{"compound": "tetragonal (P42/nmc) ZrO2 with La on 12.5% of the cation sites, Ge on 6.25% of the cation sites and compensating vacancies on 3.12% of the O sites", "system": "stress-free, one quasi-random Zr26La4Ge2O62 cell", "method": "DFT (r2SCAN)", "remark": "not checked against measurements; the tetragonal cell is distorted, and is tetragonal only on average", "shortest pseudocubic lattice parameter [angstrom]": 5.161, "second-longest pseudocubic lattice parameter [angstrom]": 5.205, "maximum pseudocubic lattice parameter [angstrom]": 5.210}
{"compound": "reaction Rh(C2H4)2(Cp)* → Rh(C2H4)(Cp)* + C2H4* on Rh(111)", "method": "optB88-vdW//rev-vdW-DF2", "remark": "the same calculation in rev-vdW-DF2 missed its lab check; a lower path, on which other bonds change too, may exist", "barrier height from the adsorbed reactant to the transition state [eV]": 1.51, "TS energy vs. gas-phase reactant [eV]": 0.13}
{"compound": "α-quartz SiO2", "space_group": "P3221", "system": "C on O's site next to S on O's site, charge +1, C1 symmetry, local vibrational mode: the only one, in a phonon gap", "method": "PBEsol at r²SCAN's lattice", "remark": "its lab check passed, but had no case like this", "harmonic frequency [cm-1]": 949}
{"compound": "surface reaction CHCHCHC_ads → CCHCHC_ads + H_ads on single-crystal Ru(0001)", "method": "r²SCAN+rVV10//rev-vdW-DF2", "remark": "the same calculation in rev-vdW-DF2 missed its lab check", "barrier height from the adsorbed reactant to the transition state [eV]": 0.32}
{"compound": "ordered InAs0.25P0.75", "space_group": "No. 215", "system": "zinc in an interstitial position (Zn_i), an ordered alloy", "method": "r²SCAN+rVV10 with HSE06 band edges", "remark": "a lower state may be missing; a further charge may be stable", "maximum stable charge state [e]": 2, "lowest thermodynamically stable charge state [e]": 0.00}
{"compound": "amorphous HfO2 surface with an OH density of 6.7 nm⁻²", "system": "reaction [C2H5S]* + Hf(NMe2)4 → NMe2* + [C2H5S]Hf(NMe2)3 (Hf(NMe2)4 = tetrakis(dimethylamido)hafnium) at a full inhibitor layer of ethanethiol (bound by EtSH + OH* → C2H5S* + H2O; 3.3 per nm²), 1.19 nm² cell, gas at 10 Pa", "method": "transition-state theory on HSE06-D3(BJ)//r²SCAN+rVV10", "remark": "not checked against measurements; from a constrained structure, not a true saddle; in the adsorbed product the ligand only bridges to the surface; one patch of a glass that a learned potential made; the products lie above the transition state; with estimated vibrations", "log10 of the site-normalised net rate (s⁻¹) at 150 °C, parallel reactions not considered": -7.6, "log10 of the site-normalised net rate (s⁻¹) at 250 °C, parallel reactions not considered": -7.6, "log10 of the site-normalised net rate (s⁻¹) at 350 °C, parallel reactions not considered": -7.6}
{"compound": "gas-phase ion-pair formation e⁻ + In(vinyl)3 → In(vinyl)2⁺ + C2H3⁻ + e⁻", "method": "PBE0-D3(BJ)//ωB97X-D3(BJ)", "remark": "not checked against measurements", "thermodynamic threshold energy at 0 K [eV]": 8.36}
{"compound": "melt-quenched amorphous InGaZnO4 (quench rate 270 K/ps)", "system": "In atom (neighbours O at 2.06, 2.11, 2.16, 2.19 and 2.23 Å; nearest metal In at 3.22 Å; 4.35 Å from the defect) at an O vacancy (charge +1; the missing O was bonded to 3 In and 1 Ga; nearest metals In at 2.1 Å, In at 2.3 Å, Ga at 2.7 Å, In at 2.8 Å and In at 3.6 Å)", "method": "LAK on r²SCAN geometries", "remark": "not checked against measurements; a learned potential made the glass; it may ionize in a larger cell; the isotropic part lacks core polarization; this form is never the stable one in HSE06", "A_iso(¹¹⁵In) [MHz]": 132, "smallest-magnitude eigenvalue of the In-115 hyperfine matrix [MHz]": 130, "¹¹⁵In A-tensor principal value (middle by absolute value) [MHz]": 130, "principal ¹¹⁵In hyperfine coupling constant of greatest magnitude [MHz]": 135}
{"compound": "bare (110) face of tungsten", "system": "reaction HfCl4 → HfCl3* + Cl* at a full inhibitor layer of butyl(dimethylamino)dimethylsilane (bound by SiMe2(nBu)(NMe2) → SiC8H20N* + ½ H2; 2.0 per nm²), less one molecule per cell,, 1.48 nm² cell", "method": "r²SCAN+rVV10", "d(Hf–Cl) of the reacting pair at the TS [angstrom]": 3.20, "d(Cl–W) of the reacting pair at the TS [angstrom]": 3.02}
{"compound": "bixbyite indium oxide", "system": "magnesium dopant on an indium site paired with an oxygen monovacancy (Mg_In–V_O), charge +2, spin 1/2, on the In site with 6 O at a mean 2.19 Å, about C1 symmetry, nucleus: In with 6 O at 2.15 to 2.26 Å, 2.26 Å from the atom with the most spin", "method": "hybrid DFT (HSE06)", "remark": "the isotropic part lacks core polarization", "A(¹¹⁵In) principal value (smallest in magnitude) [MHz]": -56.8, "A(¹¹⁵In) principal value (second largest in magnitude) [MHz]": -57.6, "principal ¹¹⁵In hyperfine coupling constant of largest magnitude [MHz]": -62.7}
{"compound": "native oxide of tungsten, modeled as amorphous WO3 with 4.1 OH per nm²", "system": "reaction O-H* + HfCp2Cl2 → O-Hf(C5H5)2Cl* + HCl (HfCp2Cl2 = dichlorobis(cyclopentadienyl)hafnium), 1.46 nm² cell, gas at 10 Pa", "method": "transition-state theory on ωB97M-V//r²SCAN+rVV10", "remark": "r2SCAN+rVV10 missed its lab check on sticking probabilities; a lower path may exist; a structure isn't fully relaxed; one patch of a glass that a learned potential made", "Arrhenius activation energy at 250 °C, relative to the adsorbed state [eV]": 0.66, "log10 of the first-order rate constant for reaction of the adsorbed species, in s⁻¹, at 250 °C": 5.4, "log10(k_rev/s⁻¹) at 250 °C": 7.4, "log10 of the reaction probability per impingement at T = 250 °C": -3.3}
{"compound": "initially bare Si(100), with buckled dimers (p(2×2)), then modified (added HF: 5.1 per nm²)", "system": "recoil ejection of F from the surface, kick along the outward normal to the F atom, which has 1 F-Si bond to the surface and is outermost, 1.18 nm² cell at 0 K, one trajectory after a recoil of 7.753 eV", "method": "r²SCAN molecular dynamics", "force on fluorine directed back towards the surface at 6.31 fs [eV/Å]": 4.12, "force on fluorine directed back towards the surface at 13.71 fs [eV/Å]": 3.41, "force on fluorine directed back towards the surface at 22.51 fs [eV/Å]": 2.46, "force on fluorine directed back towards the surface at 33.01 fs [eV/Å]": 1.50, "force on fluorine directed back towards the surface at 46.51 fs [eV/Å]": 0.81, "force on fluorine directed back towards the surface at 61.51 fs [eV/Å]": 0.45}
{"compound": "amorphous In-Ga-O with In:Ga = 1:1", "system": "12 O atoms (those within 4 Å of the defect) at an O vacancy holding one H (charge +1; as H on metal; the missing O was bonded to 3 In and 1 Ga; nearest metals Ga at 1.9 Å, In at 2.2 Å, In at 2.5 Å, In at 2.8 Å and In at 3.2 Å)", "method": "DFT (r2SCAN)", "remark": "not checked against measurements; a learned potential made the glass; without the cell's charged background, about 0.2 eV higher per unit of positive charge", "average initial-state O 1s core-level binding energy shift relative to the same atoms in the defect-free structure [eV]": 0.16}
{"compound": "amorphous TiO2 surface with an OH density of 4.1 nm⁻²", "system": "reaction EtOH → OEt* + H* (by O-H scission; EtOH = ethanol), 1.46 nm² cell, gas at 10 Pa", "method": "transition-state theory on r²SCAN+rVV10", "remark": "this method missed its lab check on sticking probabilities; one patch of a glass that a learned potential made; the product can fall back, so it assumes a further step that takes 1 s; the saddle may be that of another motion; with estimated vibrations", "log10 of the site-normalised net rate (s⁻¹) at 150 °C, parallel reactions not considered": -6.2, "log10 of the site-normalised net rate (s⁻¹) at 250 °C, parallel reactions not considered": -7.0, "log10 of the site-normalised net rate (s⁻¹) at 350 °C, parallel reactions not considered": -7.9, "log10 of the site-normalised net rate (s⁻¹) at 450 °C, parallel reactions not considered": -8.6}
{"compound": "amorphous In-Ga-Zn-O (In:Ga:Zn = 1:2:1)", "system": "Ga atom (bonded to 4 O at 1.83 to 1.91 Å) (the higher in coupling of 2 such), defect-free, quenched sample 3", "method": "r²SCAN with semicore states", "remark": "such values missed their lab check; a learned potential made the glass", "NQCC C_Q for Ga-71 [MHz]": 24.2}
{"compound": "the reaction Si2H6* → 2 SiH3* on Ir(111) precovered with 1.9 acac per nm²", "system": "1.61 nm² cell, acac: acetylacetonate", "method": "RPBE//rev-vdW-DF2", "remark": "not checked against measurements; an adsorbed state may be short-lived; only a state on top of the layer, and a chemisorbed one may have been missed; it may split as it lands; a bond is so stretched that an adsorbate may be little more than its pieces", "ΔE of reaction with adsorbates at infinite separation [eV]": -2.78}
{"compound": "Ca-doped Sr3Ti2O7 (Ruddlesden-Popper phase, 2 Sr replaced per 2 formula units)", "system": "lowest arrangement found, stress-free, space group Cc, the ideal Ruddlesden-Popper cell's axes a ≤ b", "method": "PBEsol on r²SCAN+rVV10 geometries", "remark": "not checked against measurements", "avg. Ca Born effective charge (BEC, aa component) [e]": 2.33, "average Born dynamical charge of Ca along b [e]": 2.33, "average Born effective charge of Ca along the c axis [e]": 2.93, "avg. Sr Born effective charge (BEC, aa component) [e]": 2.46, "average Born dynamical charge of Sr along b [e]": 2.46, "average Born effective charge of Sr along the c axis [e]": 2.55}
{"compound": "substitutional hydrogen at the O site in the 180° polarization domain wall lying on (100) in Pca2_1 HfO2", "system": "with the tetragonal pattern reversed and the polar layers in register, charge +1, defect at (0.25, 0.75, 0.25) of the non-polar parent's cell, 3-fold O site, one defect per 51 Å² of wall, wall moving with oxygen crossing the cation plane", "method": "HSE06 on r²SCAN+rVV10 geometries", "remark": "not checked against measurements; the wall slides freely from some places; uncorrected for its images' field, which can attract the wall", "highest overall energy barrier for domain-wall motion past the defect in the easier direction [eV]": 0.567, "overall energy barrier for the domain wall to pass the defect, harder direction [eV]": 0.572}
{"compound": "elementary step SiH3SiH2SiH2* + * → SiH3SiH2* + SiH2* on Si-terminated NbSi2(10-12)", "method": "harmonic transition-state theory on r²SCAN+rVV10//rev-vdW-DF2", "remark": "the same calculation in rev-vdW-DF2 missed its lab check on barriers", "log10 of the forward rate constant in s⁻¹ at 200 °C": 9.3, "log10 of the forward rate constant in s⁻¹ at 300 °C": 10.1, "log10 of the forward rate constant in s⁻¹ at 400 °C": 10.7, "log10 of the reverse reaction rate per site in s⁻¹ at unit coverages and 300 °C": 4.5}
{"compound": "gas-phase ion-pair formation e⁻ + Ti(NHMe)(OMe)3 → Ti(OMe)3⁻ + NHMe⁺ (rearranged) + e⁻", "method": "r²SCAN-D4//ωB97X-D3(BJ)", "remark": "not checked against measurements", "thermodynamic threshold energy at 0 K [eV]": 9.46}
{"compound": "amorphous Si4O5N2", "system": "reaction Si-N + H2O → Si-OH + H-N of one molecule with one Si-N bond, at one 1.73 Å bond picked as typical, with the attacked Si bonded to 2 O and 2 N, and the leaving N to 3 Si at angles of 131° and 131° to the bond", "method": "transition-state theory on r²SCAN+rVV10", "remark": "not checked against measurements; a learned potential made the glass; may be several orders of magnitude too high; rough, as the saddle's unstable mode wasn't resolved; the attacked bond doesn't fully break; a higher saddle may lie on the way; no tunnelling or back reaction", "decadic logarithm of the rate coefficient in s⁻¹ for a molecule in the site neighbouring the bond at 25 °C": -21.7, "lg r at 25 °C (reaction frequency r per bond in s⁻¹, gas uptake equilibrated at 1 bar)": -21.7}
{"compound": "clean Si(001)-(2×1) with one top-layer C neighbour that is not bonded to the reaction site, at the nearest like site", "system": "reaction BH3(g) → BH2* + H* (dissociative adsorption) at the two atoms of one dimer (bare Si and bare Si), 2.36 nm² cell", "method": "HSE06-D3(BJ)//r²SCAN+rVV10", "remark": "not checked against measurements", "binding energy before reaction (negative if bound) [eV]": -2.15, "ΔE_rxn from the separated reactants to the product [eV]": -2.10}
{"compound": "Si2H6 on Si-terminated C54 TiSi2(111) with a preadsorbed bromine density of 8.8 × 10¹⁴ atoms/cm²", "system": "1.36 nm² cell", "method": "rev-vdW-DF2", "remark": "the surface itself rearranges; the layer has a lower arrangement that the search missed; may include a further rebuilding of the surface; the layer is metastable", "longest Si-H bond length in the adsorbate [angstrom]": 1.50, "intramolecular Si–Si bond length of the adsorbed species [angstrom]": 2.35}
{"compound": "one V atom on free-standing monolayer 1H-MoS2 with a 21.8° tilt boundary of pentagons and heptagons, with Mo-Mo bonds", "method": "RPBE on r²SCAN+rVV10 geometries", "remark": "not checked against measurements; leaving the opening costs more", "energy barrier for passing through the monolayer from the landing site [eV]": 0.57}